{"compound": "alpha-Al2O3", "system": "interstitial cobalt atom, charge 0, spin 1/2, about C1 symmetry, nucleus: Co with 4 O at 1.91 to 2.24 Å and 1 Al at 2.07 Å, part of the defect and with the most spin", "method": "DD-PBE0 on HSE06 geometries", "remark": "not checked against measurements; this charge is never the stable one", "⁵⁹Co nuclear quadrupole coupling constant [MHz]": -112}